Calculated properties

[r²SCAN] InSiTe3 (P-31m): hole polaron coupling constant α = 0.58, Frohlich parameter (electron) = 0.48
[r²SCAN] YAl3N4 (Cm): hole polaron coupling constant α = 2.6, Frohlich parameter (electron) = 0.67
[r²SCAN] Ti2ZrPb3O9 (Cm): hole polaron coupling constant α = 2.0, Frohlich parameter (electron) = 2.9
[r²SCAN] ZnMgSe2 (P-4m2): hole polaron coupling constant α = 1.3, Frohlich parameter (electron) = 0.55
[r²SCAN] chalcopyrite AlInAs2: hole polaron coupling constant α = 0.30, Frohlich parameter (electron) = 0.13
[r²SCAN] antifluorite Na2Se (Fm-3m): hole polaron coupling constant α = 4.6, Frohlich parameter (electron) = 1.4
[r²SCAN] Cd2TeSe (I-42d): hole polaron coupling constant α = 0.77, Frohlich parameter (electron) = 0.33
[r²SCAN] HfTi3O8 (P-1): hole polaron coupling constant α = 2.7, Frohlich parameter (electron) = 5.5
[r²SCAN] molybdenum trioxide (MoO3) (Pna21): hole polaron coupling constant α = 4.7, Frohlich parameter (electron) = 1.8
[r²SCAN] platinum(II) sulfide (PtS) (P42/m): hole polaron coupling constant α = 0.088, Frohlich parameter (electron) = 0.076
[r²SCAN] herzenbergite (tin monosulfide): hole polaron coupling constant α = 0.63, Frohlich parameter (electron) = 0.46
[r²SCAN] La3Cu3Sb4 (I-43d): hole polaron coupling constant α = 0.26, Frohlich parameter (electron) = 0.14
[r²SCAN] AuRbTe (Pmma): hole polaron coupling constant α = 1.5, Frohlich parameter (electron) = 1.5
[r²SCAN] cubic magnesium silicide: hole polaron coupling constant α = 0.35, Frohlich parameter (electron) = 0.25
[r²SCAN] TiCa2O4 (Pnma): hole polaron coupling constant α = 5.4, Frohlich parameter (electron) = 2.9
[r²SCAN] PtGeSe (Pca21): hole polaron coupling constant α = 0.15, Frohlich parameter (electron) = 0.11